- Al (Fm-3m), cleavage on the (311) plane, cut between atomic planes 1.20 Å apart: r2SCAN traction at a rigid opening displacement of 1.4 Å 7.77 GPa, traction at a rigid opening displacement of 1.9 Å 4.72 GPa, traction at a rigid opening displacement of 2.6 Å 2.31 GPa, traction at a rigid opening displacement of 3.6 Å 0.77 GPa
- m-HfO2, molybdenum in an interstitial position, +3 charge state, S = 1/2, symmetry close to C1: DD-PBE0 on HSE06 geometries spin population summed over all Hf atoms 0.06 electrons, spin population summed over all Mo atoms 0.70 electrons, spin population summed over all O atoms 0.24 electrons
- the gas-phase dissociative ionization e⁻ + SiMe2(vinyl) → SiMe(vinyl) + CH3⁺ + 2 e⁻: ωB97M-V//ωB97X-D3(BJ) (remark: not checked against measurements) thermochemical onset at 0 K 12.25 eV
- cubic AlRh (Pm-3m, no. 221), unsupported (100) film with a thickness of 3.13 nm, made, 21 atomic layers, Al-terminated on both sides, T = 300 K, transport along [010]: r2SCAN (remark: not checked against measurements; magnetic here, unlike the bulk, perhaps spuriously) ballistic electrical conductance per unit transverse length 20.7 G₀/nm, ballistic conductance normalised to cross-sectional area 0.512 ×10¹⁵ S/m², per-area ballistic conductance ratio (G/A)/(G/A)_bulk 1.09, bulk-normalized conductivity (CRTA, same τ as bulk) 0.934, fraction of the ballistic conductance carried by the more conductive spin channel 50 %
- gas-phase reaction CH3CH2I → C2H4 + HI: RPBE//PBE0-D3(BJ) (remark: not checked against measurements) ΔHr(T = 298 K) 74.1 kJ/mol
- CH3CCH3(ads) → CH3CCH2(ads) + H(ads) on Al-terminated γ-TiAl(110): rev-vdW-DF2 breaking C-H bond distance at the TS 1.55 Å, modulus of the imaginary harmonic frequency of the transition structure on a rigid slab 1044 cm^-1, net adsorbate charge at the transition state from Bader analysis -1.95 e, zero-point energy correction to the forward activation energy -0.21 eV
- wurtzite-structure GaN with 8.33% of its cation sites occupied by Lu, (0001) film, +2% biaxial strain, one Ga44Lu4N48 SQS: PBEsol (remark: not checked against measurements) squared thickness-mode coupling factor k_t² 5.5 %
- grain-boundary Cl in bcc Mo (Σ5 (001) twist), solute in interstitial positions, 2.01 per nm² of boundary area: r2SCAN + Landauer transport (remark: this method missed its lab check on pure metals' clean boundaries; may not be converged) additional specific resistance due to the solute 0.29 fΩ m², RA 1.40 fΩ m², average reflection probability R 63.4 %, Landauer conductance per unit cross-sectional area 0.4519 ×10¹⁵ S/m²
- TiN(111), with a full layer of O in the places of the next N, and H on one O in three, Cl atom (bonded to Ti of the surface) of adsorbed atomic Cl, coverage 1.08 per nm²: PBEsol ΔSCF on r2SCAN+rVV10 geometries (remark: its lab check passed, but had no case like this; an idealized termination; a bond of the surface opens; the hole is probably overscreened in this small cell) BE(Cl 2p3/2) relative to the Fermi edge with single-line experimental calibration 199.28 eV
- one H atom captured in an O vacancy in a-InGaZnO_x (In:Ga:Zn = 3:1:1), defect charge state -1, H forming bonds of 1.64 Å with Zn and of 2.22 and 2.25 Å with In, minimum H–O separation 2.40 Å: r2SCAN (remark: a learned potential made the glass; this method's wavenumbers just missed their lab check) ω_max of H (harmonic) 1484 cm^-1, Bader atomic charge of H -0.47 e
- NiCl adsorbed on Ni-terminated δ-Ni2Si(100) (axes b < a < c): optB88-vdW//rev-vdW-DF2 (remark: the same calculation in rev-vdW-DF2 missed its lab check) formation energy, ΔE_form, using solid Ni, HCl gas and H2 gas as references -1.34 eV
- interstitial O in non-crystalline InGaZnO4, site of a peroxide dumbbell at defect charge 0, one O lying 1.95 and 2.06 Å from two Zn atoms, its partner 1.90 Å from Ga and 2.32 Å from In: HISS (remark: a learned potential made the glass; not checked against measurements, and a related check on crystals missed; a single hole may be bound too weakly; one site in one model) E_CBM - E(0/-) 0.12 eV, E_CBM - E(-/2-) 2.09 eV, E(0/-) - E_VBM 3.27 eV, E(-/2-) - E_VBM 1.30 eV
- the gas-phase reaction GeH2 → GeH + H: a collision-limit estimate on CCSD(T)//PBE0-D3(BJ) (remark: not checked against measurements) log10(k∞,max/s⁻¹) at 200 °C -15.9, log10(k∞,max/s⁻¹) at 300 °C -10.3, log10(k∞,max/s⁻¹) at 400 °C -6.4
- reaction NbF2Cl2(g) + e⁻ → NbF2Cl⁺(g) + Cl⁻(g) + e⁻: CCSD(T)//ωB97X-D3(BJ) (remark: not checked against measurements) thermochemical onset at 0 K 8.86 eV
- gaseous SiCpMe3⁺, doublet, cation of: (cyclopentadienyl)trimethylsilane: ωB97X-D3(BJ) Hirshfeld charge on Si 0.43 e, Cp ligand charge (Hirshfeld) 0.64 e, charge per CH3 ligand (Hirshfeld) -0.02 e, Hirshfeld spin population on the Si atom 0.01, Hirshfeld α − β electron population of the cyclopentadienyl ligand 0.97, Hirshfeld spin population per CH3 ligand 0
- Ga-site Ge in free-standing GaTe single layer: rev-vdW-DF2 (remark: such values missed their lab check) E(+/0) - E_VBM 0.79 eV, E_CBM - E(+/0) 0.66 eV, ε(+1/0) − E_vac -4.70 eV, E(0/-) - E_VBM 1.36 eV, E_CBM - E(0/-) 0.09 eV, ε(0/-1) − E_vac -4.14 eV